We ran r2SCAN+rVV10 on CsBeCl3 (C2/m) and found that its energy spacing of the two uppermost valence bands is 0.00 eV.
When Cs3CaCd2Br9 (P-3m1) is calculated with r2SCAN+rVV10, the energy spacing of the two uppermost valence bands is 0.00 eV.
When Ac$_2$(CN$_2$)NCl (Cmmm) is calculated with DFT (r2SCAN), the energy spacing of the two uppermost valence bands is 0.45 eV.
We ran DFT (r2SCAN) on Li$_2$(UO$_2$)$_3$(P$_2$O$_7$)$_2$ (P-1) and found that its energy spacing of the two uppermost valence bands is 0.00 eV.
We ran DFT (r2SCAN) on ThNH (F-43m) and found that its energy spacing of the two uppermost valence bands is 0.26 eV.
When RbNa$_2$PO$_4$ (I-42m) is calculated with DFT (r2SCAN), the energy spacing of the two uppermost valence bands is 0.00 eV.
We ran r2SCAN+rVV10 on C$_{19}$H$_{15}$NO$_4$ (P-1) and found that its energy spacing of the two uppermost valence bands is 0.01 eV.
When Tl2Ba(CO3)2 (R-3m) is calculated with DFT (r2SCAN), the energy spacing of the two uppermost valence bands is 0.01 eV.
When Ba$_3$P$_2$Se$_8$ (P2$_1$/c) is calculated with r2SCAN+rVV10, the energy spacing of the two uppermost valence bands is 0.07 eV.
We ran DFT (r2SCAN) on SrGeS$_2$ (Pm) and found that its energy spacing of the two uppermost valence bands is 1.79 eV.
We ran DFT (r2SCAN) on CaB$_{12}$H$_{12}$ (C2/c) and found that its energy spacing of the two uppermost valence bands is 0.00 eV.
We ran r2SCAN+rVV10 on Sc$_2$CF$_2$ (R-3m) and found that its energy spacing of the two uppermost valence bands is 0.00 eV.
When PtO$_2$ (P6$_3$mc) is calculated with r2SCAN+rVV10, the energy spacing of the two uppermost valence bands is 0.02 eV.
When PdTeSe$_3$ (P-1) is calculated with r2SCAN+rVV10, the energy spacing of the two uppermost valence bands is 0.07 eV.
When NaCd2InTe4 (I-42m) is calculated with r2SCAN+rVV10, the energy spacing of the two uppermost valence bands is 0.05 eV.
We ran DFT (r2SCAN) on LiMgCl$_3$ (C2/m) and found that its energy spacing of the two uppermost valence bands is 0.01 eV.